Simulation summary

When the B step edge (close-packed, triangular microfacet) on the (111) face of Ni1 Si2 (fluorite structure, unreconstructed, terrace ending in a whole Si-Ni-Si layer, one layer high, from the vicinal (553) surface with terraces 14.3 Å wide, third lowest-energy edge termination in PBEsol at midway chemical potentials, whose least coordinated atom is Si with 4 neighbours, with 1 more Si atom per period than the crystal and its terraces would have) is calculated with RPBE on rescaled PBEsol geometries (remark: the same calculation in r2SCAN+rVV10 missed its lab check), the step formation energy per period at chemical potentials midway between the elemental limits is 859 meV, the ledge energy per unit length at the centre of the chemical potential window set by the pure elements is 221.7 meV/Å, the step formation energy per period in the Ni-rich limit (μ_Ni of pure Ni) is 1093 meV and the step formation energy per period in the Si-rich limit (μ_Si of pure Si) is 624 meV.